DFT results

When ordered Sn1.5Ge2.5C(100) surface (Imm2) (d_slab = 7.7 Å) is calculated with r2SCAN+rVV10, the density of states within about 0.2 eV of the Fermi level is 0.201 states/eV per atom.
When NiPd2Te4(010) surface (C2/m) (d_slab = 10.2 Å) is calculated with PBEsol, the density of states within about 0.2 eV of the Fermi level is 0.594 states/eV per atom.
We ran PBEsol on Cu2NiFe(110) surface (P4mm) (d_slab = 7.1 Å) and found that its density of states within about 0.2 eV of the Fermi level is 0.789 states/eV per atom, its spin polarisation near the Fermi level is -50.68 % and its largest spin moment on one atom is 2.817 μB.
When PdTe5(100) surface (P2/m) (d_slab = 15.3 Å) is calculated with PBEsol, the density of states within about 0.2 eV of the Fermi level is 0.583 states/eV per atom.
We ran r2SCAN on uranium monoantimonide(110) surface (Fm-3m) (d_slab = 8.6 Å) and found that its density of states within about 0.2 eV of the Fermi level is 0.346 states/eV per atom, its spin polarisation near the Fermi level is 67.59 % and its largest spin moment on one atom is 2.923 μB.
We ran r2SCAN on Nb2Ti2ZrN5(110) surface (I4mm) (d_slab = 6.5 Å) (remark: doubtful) and found that its density of states within about 0.2 eV of the Fermi level is 0.428 states/eV per atom.
When the (010) surface of Hf3Ti2TaN6 (C2/m) (14.0 Å film) is calculated with r2SCAN+SOC, the density of states within about 0.2 eV of the Fermi level is 0.417 states/eV per atom.
We ran optB88-vdW on the (001) surface of Sr4RhAg (C2/c) (11.5 Å film) and found that its density of states within about 0.2 eV of the Fermi level is 0.634 states/eV per atom.
When Ga3Co(100) surface (P42/mnm) (d_slab = 9.3 Å) is calculated with MS2, the density of states within about 0.2 eV of the Fermi level is 0.512 states/eV per atom.
When InAu5Ca4(110) surface (P4/mmm) (d_slab = 5.0 Å) is calculated with r2SCAN+SOC (remark: doubtful), the density of states within about 0.2 eV of the Fermi level is 0.527 states/eV per atom.
When In2PdRhLa (P4/nmm) is calculated with r2SCAN+rVV10, the density of states within about 0.2 eV of the Fermi level is 0.598 states/eV per atom.
When Al5Pd2Ba (Immm) is calculated with PBEsol, the density of states within about 0.2 eV of the Fermi level is 0.334 states/eV per atom, the shear modulus (Hill average) is 46.59 GPa, the Young's modulus (Hill average) is 116.3 GPa, the Poisson's ratio (Hill average) is 0.248, the longitudinal speed of sound in a polycrystal is 5.177 km/s and the transverse speed of sound in a polycrystal is 2.997 km/s.
We ran HSE06 on the (001) surface of Mg2GaAl2 (P2/m) (13.8 Å film) and found that its density of states within about 0.2 eV of the Fermi level is 0.409 states/eV per atom.
We ran vdW-DF2 on a (001) slab of Mo2Ta5 (film thickness ~14 Å, {310}-oriented with respect to the parent cubic axes) and found that its density of states within about 0.2 eV of the Fermi level is 0.864 states/eV per atom.
When a (0001) slab of PdRh (~9 Å slab cut parallel to {0001} of the hexagonal parent structure, with Li occupying the outermost Pd sites) is calculated with PBEsol+SOC, the density of states within about 0.2 eV of the Fermi level is 1.044 states/eV per atom.
When Zn3Rh2IrZr3(10-10) surface (P-62m) (d_slab = 18.8 Å) is calculated with HSE06, the density of states within about 0.2 eV of the Fermi level is 0.576 states/eV per atom.